First-principles data

formula & symmetry & case & method & electron effective mass m* [mₑ] \\
\hline
HfO2 & P42/nmc & -1.5% biaxial strain in the (001) plane & DFT-PBE & 0.90 \\